Crystal; Symmetry; System; Theory; Remark; Result
CaCu2Al3; P6/mmm; -; HSEsol; doubtful; electronic DOS in a window of about ±0.4 eV centered on the Fermi energy 0.211 states/eV per atom
Nb8V; I4/mmm; -; HSE06 hybrid DFT; -; electronic DOS in a window of about ±0.4 eV centered on the Fermi energy 1.192 states/eV per atom
B2 FeSi; -; Ge_Si center, 1/16 substitution; r2SCAN+rVV10; -; electronic DOS in a window of about ±0.4 eV centered on the Fermi energy 0.436 states/eV per atom
La10Ge3As3; P31m; -; r2SCAN+SOC; -; electronic DOS in a window of about ±0.4 eV centered on the Fermi energy 0.915 states/eV per atom
Ta2Mo2Se7Te; Pm; -; MS-PBEl; -; electronic DOS in a window of about ±0.4 eV centered on the Fermi energy 0.554 states/eV per atom
IrRu4Ni3; P2/m; -; DFT (PBEsol); -; electronic DOS in a window of about ±0.4 eV centered on the Fermi energy 1.308 states/eV per atom
Al3 Co4 Ga1; Pmmm, No. 47; V_Al[0] center (site 1 of 2), cell size N_atoms = 32; optPBE-vdW; -; electronic DOS in a window of about ±0.4 eV centered on the Fermi energy 0.459 states/eV per atom
Te6 Ti2 Zr1; P-31m, No. 162; In_Ti center, 1/6 substitution; DFT-LDA; -; electronic DOS in a window of about ±0.4 eV centered on the Fermi energy 0.511 states/eV per atom
LaYAuZn; F-43m; neutral La-on-Au antisite, 32-atom cell; DFT (PBEsol); -; electronic DOS in a window of about ±0.4 eV centered on the Fermi energy 0.970 states/eV per atom
Ba1 Sc1 Si1; P4/nmm, No. 129; Pb_Si center, 1/8 substitution; DFT-LDA; -; electronic DOS in a window of about ±0.4 eV centered on the Fermi energy 0.855 states/eV per atom
Ga1 La2 N1 Y1; P4/mmm, No. 123; Ga_La[0] center, cell size N_atoms = 30; HSE06 hybrid DFT; -; electronic DOS in a window of about ±0.4 eV centered on the Fermi energy 0.451 states/eV per atom
Co7 Cu1 Nb3 Ti1; Cm, No. 8; V_Co[0] center (next to 6 Co), cell size N_atoms = 36; r2SCAN+rVV10; doubtful: the cells may be in different spin or electronic states, so their differences needn't come from the stated change; "electronic DOS in a window of about ±0.4 eV centered on the Fermi energy 1.095 states/eV per atom; spin polarization near EF -9.19 %; total spin magnetic moment of the cell 28.76 Bohr magnetons; largest local spin magnetic moment μ_spin 1.646 Bohr magnetons"
Au14CuIn; Amm2; -; r2SCAN meta-GGA; -; electronic DOS in a window of about ±0.4 eV centered on the Fermi energy 0.282 states/eV per atom
Zr3InN2; P63/mmc; neutral Zr vacancy (3-fold site), 36-atom cell; r2SCAN+D3(BJ)-ATM; -; electronic DOS in a window of about ±0.4 eV centered on the Fermi energy 0.391 states/eV per atom
Sr2Pd3ZnSi4; C222; Ga substituting for Si (site 3 of 3), 1 in 12; r2SCAN meta-GGA; -; electronic DOS in a window of about ±0.4 eV centered on the Fermi energy 0.387 states/eV per atom
Sr4GaSi3; Pmm2; Pb substituting for Ga, 1 in 4; vdW-DF3-opt1; doubtful: the average over energy may be far from the value at the Fermi level itself, and can even change the other way; electronic DOS in a window of about ±0.4 eV centered on the Fermi energy 0.407 states/eV per atom